At the r2SCAN+rVV10 level, a-Zn$_{0.44}$Si$_{0.3}$W$_{0.2}$In$_{0.06}$O$_{1.73}$ (remark: a learned potential made the glass) shows a density of 4.888 g cm⁻³, a Young's modulus of elasticity of 60.7 GPa, an average number of nearest neighbors per cation of 4.44, an average nearest-neighbor bond length of 1.868 angstrom and an energy of formation from the elements of -2.24 eV per atom.

According to DFT-r2SCAN, amorphous W$_{0.61}$Co$_{0.39}$ alloy (remark: a learned potential made the glass) has a density of 16.01 g cm⁻³, a ⟨CN⟩ of 12.6, an average nearest-neighbor bond length of 2.725 angstrom and an energy of formation from the elements of 0.323 eV per atom.

At the r2SCAN+rVV10 level, a-Ag$_{0.23}$Se$_{0.77}$ (remark: a learned potential made the glass) shows a density of 5.568 g cm⁻³, a Young's modulus of elasticity of 24.9 GPa, a ⟨CN⟩ of 3.28, an average nearest-neighbor bond length of 2.580 angstrom and an energy of formation from the elements of 0.0554 eV per atom.

According to r2SCAN+rVV10, a-Ge$_{0.27}$Te$_{0.38}$Se$_{0.35}$ (remark: a learned potential made the glass) has a density of 4.876 g cm⁻³, a Young's modulus of elasticity of 18.6 GPa, a ⟨CN⟩ of 2.56, an average nearest-neighbor bond length of 2.526 angstrom and an energy of formation from the elements of -0.0644 eV per atom.

According to DFT-r2SCAN, amorphous Fe$_{0.58}$Co$_{0.3}$B$_{0.12}$ alloy (remark: a learned potential made the glass) has a density of 7.807 g cm⁻³, a ⟨CN⟩ of 12.4, an average nearest-neighbor bond length of 2.502 angstrom and an energy of formation from the elements of 0.0452 eV per atom.

According to DFT-r2SCAN, amorphous Fe$_{0.4}$B$_{0.3}$Co$_{0.3}$ alloy (remark: a learned potential made the glass) has a density of 7.534 g cm⁻³, a ⟨CN⟩ of 12.0, an average nearest-neighbor bond length of 2.390 angstrom and an energy of formation from the elements of -0.0368 eV per atom.

At the r2SCAN+rVV10 level, amorphous B42Si33Y25 oxynitride with 20% N (remark: a learned potential made the glass) shows a density of 3.148 g cm⁻³, a Young's modulus of elasticity of 85.1 GPa, an average number of nearest neighbors per cation of 4.18, an average nearest-neighbor bond length of 1.846 angstrom and an energy of formation from the elements of -2.63 eV per atom.

At the DFT-r2SCAN level, amorphous Fe$_{0.5}$Ni$_{0.22}$Cr$_{0.06}$B$_{0.22}$ alloy (remark: a learned potential made the glass) shows a density of 7.475 g cm⁻³, a ⟨CN⟩ of 12.0, an average nearest-neighbor bond length of 2.441 angstrom and an energy of formation from the elements of 0.0212 eV per atom.

According to r2SCAN+rVV10, amorphous Si50La25Zr25 oxide (remark: a learned potential made the glass) has a density of 4.267 g cm⁻³, a Young's modulus of elasticity of 89.3 GPa, an average number of nearest neighbors per cation of 5.36, an average nearest-neighbor bond length of 2.075 angstrom and an energy of formation from the elements of -3.36 eV per atom.

According to r2SCAN+rVV10, amorphous Sb41Te59 (remark: a learned potential made the glass) has a density of 5.854 g cm⁻³, a Young's modulus of elasticity of 20.2 GPa, a ⟨CN⟩ of 2.60, an average nearest-neighbor bond length of 2.888 angstrom and an energy of formation from the elements of 0.00858 eV per atom.

According to r2SCAN+rVV10, a-Ti$_{0.81}$W$_{0.19}$O$_{2.19}$ (remark: a learned potential made the glass) has a density of 4.559 g cm⁻³, a Young's modulus of elasticity of 89.8 GPa, an average number of nearest neighbors per cation of 5.39, an average nearest-neighbor bond length of 1.913 angstrom and an energy of formation from the elements of -3.03 eV per atom.

At the r2SCAN+rVV10 level, amorphous Zr49Ti31Bi15Al5 oxide (remark: a learned potential made the glass) shows a density of 5.487 g cm⁻³, a Young's modulus of elasticity of 113 GPa, an average number of nearest neighbors per cation of 5.97, an average nearest-neighbor bond length of 2.094 angstrom and an energy of formation from the elements of -3.22 eV per atom.

At the r2SCAN+rVV10 level, a-Ge$_{0.14}$Sb$_{0.05}$Te$_{0.31}$S$_{0.5}$ (remark: a learned potential made the glass) shows a density of 3.931 g cm⁻³, a Young's modulus of elasticity of 16.6 GPa, a ⟨CN⟩ of 2.38, an average nearest-neighbor bond length of 2.410 angstrom and an energy of formation from the elements of -0.0837 eV per atom.

At the DFT-r2SCAN level, amorphous Co82Zr7B6Fe5 (remark: a learned potential made the glass) shows a density of 8.441 g cm⁻³, a ⟨CN⟩ of 12.3, an average nearest-neighbor bond length of 2.530 angstrom and an energy of formation from the elements of 0.0441 eV per atom.

At the r2SCAN+rVV10 level, amorphous Si85B15 oxynitride with 50% N (remark: a learned potential made the glass) shows a density of 2.646 g cm⁻³, a Young's modulus of elasticity of 153 GPa, an average number of nearest neighbors per cation of 3.85, an average nearest-neighbor bond length of 1.661 angstrom and an energy of formation from the elements of -1.86 eV per atom.

At the r2SCAN+rVV10 level, amorphous Si46Al30Y24 oxide (remark: a learned potential made the glass) shows a density of 3.227 g cm⁻³, a Young's modulus of elasticity of 80.5 GPa, an average number of nearest neighbors per cation of 4.64, an average nearest-neighbor bond length of 1.899 angstrom and an energy of formation from the elements of -3.24 eV per atom.